Calculated properties

With r2SCAN on HSE06 geometries, we obtain for V_Si in 4H-SiC (4H polytype, charge -2, spin 1, on the quasi-cubic site of Si, about Cs symmetry, nucleus: C with 3 Si at 1.82 Å, 3.37 Å from the atom with the most spin, mean of 2 alike) (remark: not fully relaxed; in a test radical the isotropic part was over 25% off the all-electron value) an isotropic ¹³C hyperfine coupling a of 62.7 MHz and an axial ¹³C hyperfine coupling b (A∥ = a + 2b) of 22.9 MHz.